DFT results

harmonic transition-state theory on optB88-vdW//rev-vdW-DF2 run on elementary step CCCC* + * → CCC* + C* on Ru(0001) (remark: the same calculation in rev-vdW-DF2 missed its lab check on barriers) finished: log10 of the forward rate constant in s⁻¹ (200 °C) = 1.5, log10 of the forward rate constant in s⁻¹ (300 °C) = 3.4, log10 of the forward rate constant in s⁻¹ (400 °C) = 4.8, log10 of the backward rate constant in s⁻¹ (300 °C, per site at unit coverages) = -2.0
harmonic transition-state theory on rev-vdW-DF2 run on the reaction MoO* → Mo* + O* on Mo(110) precovered with 10.7 O per nm², 1.12 nm² cell (remark: this method missed its lab check on clean surfaces' barriers; the layer rearranges into a higher form than its reference, and a lower one may exist; an adsorbed state may be short-lived; the layer has a lower arrangement that the search missed; the saddle has no imaginary mode on a rigid slab; may be too fast, as any rise to the separated fragments isn't counted) finished: log10 of the forward rate constant in s⁻¹ (200 °C) = 3.3, log10 of the forward rate constant in s⁻¹ (300 °C) = 5.0, log10 of the forward rate constant in s⁻¹ (400 °C) = 6.2